We ran BEEF-vdW on LaMo5 in P4/mmm, No. 123 (remark: without LO-TO splitting) and found that its highest Γ-point phonon frequency is 238 cm^-1. We ran HSE06 on δ-AuSn (uniaxial [11-20] strain of +1%) (remark: doubtful: differences from other cells or methods may come from unequal k-meshes, smearings or other settings; without LO-TO splitting) and found that its highest Γ-point phonon frequency is 159 cm^-1. When CsRb2KH4 in P4/mmm is calculated with N12 (remark: without LO-TO splitting), the highest Γ-point phonon frequency is 684 cm^-1. When ZrAl2 in P6/mmm, No. 191 (uniaxial [1-100] strain of -1.5%) is calculated with HSE06 (remark: without LO-TO splitting), the highest Γ-point phonon frequency is 427 cm^-1.